Within r2SCAN ΔSCF on r2SCAN+rVV10 geometries, a surface O atom (bonded to 2 Hf, and to Zr of the adsorbate; 0.1 Å below the adsorbate-free surface's top heavy atom; one of 2 alike) beside reacted ZrCp(NMe2)3 (turned into C11H24N3Zr (with H from the slab, on Hf and O)) on hydroxyl-covered monoclinic HfO2(001) with a bridging OH density of 7.6 × 10¹⁴ cm⁻² (adsorbed at a surface density of 0.95 × 10¹⁴ per cm²) (remark: its lab check passed, but had no case like this; other products may be lower) is found to have an EB(O 1s) (adsorbate-free surface E_vac = 0, calibrated to one experimental line) of 534.78 eV, a ΔBE(O 1s) vs. the substrate peak of -0.52 eV, an initial-state O 1s chemical shift referenced to the substrate signal of -0.38 eV and a final-state term of ΔEB(O 1s) relative to the substrate peak of -0.14 eV.
Within PBEsol ΔSCF on r2SCAN+rVV10 geometries, an O atom (in C4H12NO3Si; bonded to 2 O) of the adsorbed product of the step O-SiMe2(NMe2)* + O3 → O-SiMe(NMe2)(OOOMe)* (earlier: SiMe2(NMe2)2 binds at O-H and loses NMe2 as HNMe2) on α-cristobalite SiO2(101) with 4.9 single silanols per nm² (coverage 0.61 per nm²) (remark: its lab check passed, but had no case like this; the product may have lower forms; less sure, as electrons probably drifted into a level that the hole pulls down) is found to have an EB(O 1s) (adsorbate-free surface E_vac = 0, calibrated to one experimental line) of 539.98 eV and a ΔBE(O 1s) vs. the substrate peak of 2.04 eV.